First-principles data

the reaction Rh(CH2CHCHCH2)(Cp)* → Rh(CH2CHCHCH2)* + (Cp)* on Rh(111) precovered with 10.2 O per nm², 1.57 nm² cell
functional: harmonic transition-state theory on rev-vdW-DF2
remark: this method missed its lab check on clean surfaces' barriers; an adsorbate's ring lies on the surface, and has nearly left its metal; the saddle has no imaginary mode on a rigid slab; may be too fast, as any rise to the separated fragments isn't counted
log10 of the forward rate constant in s⁻¹ at 200 °C: 10.8
log10 of the forward rate constant in s⁻¹ at 300 °C: 11.2
log10 of the forward rate constant in s⁻¹ at 400 °C: 11.4

the reaction (CH3)2NNH2* → N(CH3)2* + NH2* on Ru(0001) precovered with 1.9 chd per nm², 1.59 nm² cell, chd: 1,3-cyclohexadiene
functional: harmonic transition-state theory on RPBE//rev-vdW-DF2
remark: may be too fast, as any rise to the separated fragments isn't counted; the reactant is unbound in this method, so this means little
log10 of the forward rate constant in s⁻¹ at 200 °C: 10.4
log10 of the forward rate constant in s⁻¹ at 300 °C: 10.9
log10 of the forward rate constant in s⁻¹ at 400 °C: 11.3

decomposition of molecularly adsorbed CN to surface-bound C and N on the iridium (111) face with a pre-existing N adlayer of 5.8 atoms/nm², surface cell area 1.03 nm²
functional: harmonic transition-state theory on RPBE//rev-vdW-DF2
remark: the barrier may be too high, as the path starts above the reactants' lowest state
log10 of the forward rate constant in s⁻¹ at 200 °C: -19.4
log10 of the forward rate constant in s⁻¹ at 300 °C: -13.9
log10 of the forward rate constant in s⁻¹ at 400 °C: -10.1
log₁₀(k_−1/s⁻¹), reverse step, per site with θ = 1 for each reacting adsorbate, T = 300 °C: 0.4